First-principles data

Q: What does vdW-DF2 give for hexagonal W3P2N (#190) (remark: doubtful: it includes the strain energy of another functional's geometry)?
A: The formation energy referenced to the P-6m2 phases of WN and WP is 198.1 meV atom⁻¹.

Task: estimate the WC result for rhombohedral W3PN2 (#155) (remark: doubtful: it includes the strain energy of another functional's geometry).
Answer: formation energy referenced to the P-6m2 phases of WN and WP 263.1 meV atom⁻¹